Calculated properties

* alpha-OSn [No. 129], H–H defect pair (H(i)–H(i)), C_4v configuration, q = 0: HSE06 at r²SCAN's lattice bond length H-H (at the defect) 0.754 Å